DFT results

A-site-ordered perovskite CaCu$_3$Mn$_4$O$_{12}$ / DFT-r2SCAN (remark: doubtful: the cells may be in different spin or electronic states, so their differences needn't come from the stated change) / largest spin moment on one atom 2.710 μB
Cs$_2$Co$_3$S$_4$ (C2/m) / DFT-r2SCAN / largest spin moment on one atom 2.465 μB
CsCuF$_3$ (P4/mbm) / DFT-HSE06 / largest spin moment on one atom 0.826 μB
TiMn$_2$O$_6$(10$\bar{1}$0) slab (P$\bar{3}$1m), 12.4 Å film / DFT-HSE06 (remark: not the ground state) / largest spin moment on one atom 2.700 μB
MnFeSnF$_6$ (C2) / DFT-r2SCAN / largest spin moment on one atom 4.402 μB
beta-Al2TiO5 (Cmcm), Mo substituting for Ti, 1 in 6 / DFT-PBEsol (remark: doubtful: differences from other cells or methods may come from unequal k-meshes, smearings or other settings) / largest spin moment on one atom 1.048 μB
Sr$_2$MnGe$_2$OS$_6$ (P$\bar{4}$2$_1$m), phosphorus dopant on an oxygen site (P$_\text{O}$), 1 in 4 / r2SCAN+rVV10 (remark: not the ground state) / largest spin moment on one atom 4.315 μB
orthorhombic copper germanate (Pmma), phosphorus dopant on an oxygen site (P$_\text{O}$) (3-fold site), 1 in 24 / r2SCAN+D3(BJ) (remark: not the ground state) / largest spin moment on one atom 0.716 μB
K$_2$FeO$_6$I (Fm$\bar{3}$m) / vdW-DF-cx (remark: not the ground state) / largest spin moment on one atom 3.831 μB
VNbO4 (I41/a) / HISS / largest spin moment on one atom 1.647 μB
KOsF6 (R-3), (11-20) surface, 3.8 Å film / optPBE-vdW / largest spin moment on one atom 2.196 μB
Ni$_2$Ge$_3$O$_8$(110) slab (C2/m), 4.9 Å film / HSE03 / largest spin moment on one atom 1.703 μB
Hf$_4$Cr$_2$CN$_5$ (P$\bar{3}$m1) / HSE12s / largest spin moment on one atom 2.707 μB
Sr$_2$Ag$_2$NiO$_2$Se$_2$(100) slab (I4/mmm), 7.9 Å film / DFT-HSE06 / largest spin moment on one atom 1.687 μB
CuMnBiSe$_3$(010) slab (P2$_1$/m), 3.9 Å film / DFT-HSE06 (remark: not the ground state) / largest spin moment on one atom 4.516 μB
RaMnTeO$_6$ (P312) / revTPSS / largest spin moment on one atom 2.738 μB
BaVF6 (R-3), (11-20) surface, 3.7 Å film / r2SCAN+SOC / largest spin moment on one atom 0.967 μB / largest orbital moment on one atom, in size 0.006 μB
Co$_2$AgCu(100) slab (I4/mmm), 5.3 Å film / DFT-r2SCAN / largest spin moment on one atom 2.058 μB
Rb2VCl3F (Immm), (100) surface, 4.2 Å film / AM05 (remark: not the ground state) / largest spin moment on one atom 2.756 μB
K2MnHgCl6 (P-1) / DFT-r2SCAN (remark: not the ground state) / largest spin moment on one atom 4.519 μB
BaMnP$_2$S$_8$ (P$\bar{3}$) / r2SCAN+rVV10 / largest spin moment on one atom 3.119 μB
Li$_4$IrO$_4$ (I4/m) / DFT-r2SCAN (remark: not the ground state) / largest spin moment on one atom 1.470 μB
MoInO$_4$(001) slab (P2$_1$/c), 3.6 Å film / TASK / largest spin moment on one atom 0.865 μB
GdP$_5$(001) slab (P2$_1$/m), 15.5 Å film / DFT-PBEsol / largest spin moment on one atom 6.984 μB